Calculated properties

compound; case; functional; remark; result
Ge(110) surface with all other surface sites capped by H; reaction Si3H8(g) → Si3H7* + H* (dissociative adsorption) at two bonded surface atoms (bare Ge and bare Ge), cell cross-section 1.36 nm² parallel to the surface; r2SCAN+rVV10; -; "Si-Ge distance at the transition state (a bond that the reaction forms) 2.88 Å; H-Ge distance at the transition state (a bond that the reaction forms) 1.70 Å; Si-H distance at the transition state (a bond that the reaction breaks) 1.73 Å; lower bound on the transition state's imaginary frequency 252 cm-1"
H-precovered Ge0.875Sn0.125(001)-(2×1), reaction site excepted, under −1.9% epitaxial strain to match Ge; reaction SiH2Cl2(g) → SiH2Cl* + Cl* (dissociative adsorption) at the two atoms of one dimer (bare Ge and bare Ge), cell cross-section 2.56 nm² parallel to the surface; r2SCAN+rVV10; one random arrangement of the alloy; "Si-Ge distance at the transition state (a bond that the reaction forms) 2.85 Å; Cl-Ge distance at the transition state (a bond that the reaction forms) 2.52 Å; Si-Cl distance at the transition state (a bond that the reaction breaks) 2.21 Å; lower bound on the transition state's imaginary frequency 102 cm-1"